Simulation summary

alpha-quartz silicon(IV) oxide (space group P3221) / PBE0 / calculated energy band gap: 8.4 eV [observed: band gap 9.0 eV (quartz, approximate)]
AlLa2O6Sc (space group P4/mmm) / HSE06 hybrid DFT / calculated energy band gap: 4.4 eV
S5Se3W4 (space group P3m1) / PBE0@PBE / calculated energy band gap: 1.8 eV
fluorite hafnium(IV) oxide / DFT-LDA / calculated energy band gap: 3.7 eV [observed: HfO2 (phase not stated): band gap 5.6 eV (approximate, gate dielectric)]
Pb2ZrTiO6 (space group Amm2) / HSE06 hybrid DFT (remark: doubtful: the step to a band edge, which was taken from another method's bands, may not hold here) / calculated energy band gap: 3.7 eV
Cd2MgO6Sn3 (space group P4mm) / r2SCAN meta-GGA / calculated energy band gap: 0.5 eV
WMo2Si6 (space group C222), +0.8% uniaxial strain along [010] / TPSS / calculated energy band gap: 0.0 eV
CdS2Zn (space group P3m1), -1.2% (10-10) biaxial strain / PBE0@PBE / calculated energy band gap: 2.9 eV
Bi2Sb (space group C2/m), +2% [001] uniaxial strain, lateral dimensions fixed / rev-vdW-DF2 / calculated energy band gap: 0.0 eV
TaW2MoSe8 (space group Pmm2) / DFT-LDA / calculated energy band gap: 0.0 eV
GaN5O14 (space group I-4) / HSE06@PBE / calculated energy band gap: 3.9 eV
AuH2InO4 (space group Pm) / r2SCAN meta-GGA / calculated energy band gap: 0.0 eV